Cl on C's site next to Ti on Si's site in 4H-SiC (P63mc) (4H polytype, charge +1, spin 1, on the quasi-cubic site of C and the quasi-cubic site of Si, about Cs symmetry, nucleus: Ti with 4 C at 1.96 to 2.38 Å, 1 Cl at 2.41 Å and 1 Si at 2.63 Å, part of the defect and with the most spin) was studied in PBEsol on HSE06 geometries (remark: transition-metal guests' couplings missed their lab check; the ground state is unsure; the orbital term is left out, and may be large), where its ⁴⁷Ti anisotropic hyperfine coupling b (A∥ = a + 2b) equals 4.48 MHz.

The complex formed by a sodium-on-magnesium substitution and a titanium-on-magnesium substitution in MgO (charge 0, spin 1/2, about Cs symmetry, nucleus: Ti with 6 O at 1.98 to 2.12 Å, part of the defect and with the most spin) was studied in r2SCAN on HSE06 geometries (remark: transition-metal guests' couplings missed their lab check; the orbital term is left out, and may be large; in a test radical the isotropic part was over 25% off the all-electron value), where its ⁴⁷Ti anisotropic hyperfine coupling b (A∥ = a + 2b) equals 16.3 MHz.

Within r2SCAN on HSE06 geometries, the complex formed by a carbon-on-silicon substitution and a titanium-on-silicon substitution in β-Si3N4 (charge -3, spin 1/2, about C1 symmetry, nucleus: Ti with 4 N at 1.91 to 2.07 Å, part of the defect and with the most spin) (remark: transition-metal guests' couplings missed their lab check; the orbital term is left out, and may be large; in a test radical the isotropic part was over 25% off the all-electron value) is found to have a ⁴⁷Ti anisotropic hyperfine coupling b (A∥ = a + 2b) of 14.0 MHz.